Computed values

With r2SCAN meta-GGA, we obtain for Mg₃TaRh₄ in R-3m, no. 166 an Im ε_inter at ħω = 0.5 eV of 71, an Im ε_inter at ħω = 0.75 eV of 63, an Im ε_inter at ħω = 1 eV of 34, an Im ε_inter at ħω = 1.25 eV of 24, an Im ε_inter at ħω = 1.5 eV of 20 and an Im ε_inter at ħω = 2 eV of 19.
Calculations on CaLa3Rh8 in R3m with r2SCAN meta-GGA yield a bulk modulus of 142 GPa.
Calculations on AcScPuO6 in P-31c with r²SCAN shifted to the HSE06 gap yield a static refractive index n(0) of 2.05, an electronic part of the relative permittivity (εel) of 4.21, a refractive index at 589 nm of 2.12, a birefringence Δn at long wavelengths of 0.154, a Δn(589 nm) of 0.186 and a photon energy at which the direct absorption coefficient reaches 1 μm⁻¹ of 2.75 eV.
Calculations on Ra₂Cu₂PuS₅ in C2/m, no. 12 with r²SCAN+rVV10 yield an effective density of states in the valence band at 300 K of 4e+19 per cm³, a separation of the two highest valence bands in the VBM spin channel of 0.00 eV and an energy separation between the spin-up and spin-down valence-band maxima of 0.09 eV.